Simulation summary

[RPBE] a single Ru adatom on two layers of pseudomorphic Zn on Cu(100) (remark: not checked against measurements; the search for paths was incomplete; a lower site may have been missed; the adatom is metastable, as it's lower once it enters or rearranges the surface; it may sink or react before it hops; the adatom is partly embedded, or the surface buckles under it; the added element's arrangement is assumed): activation energy for adatom hopping in the second easiest direction = 0.505 eV, barrier for replacement of a surface-layer atom by the adatom (exchange process) = 0.068 eV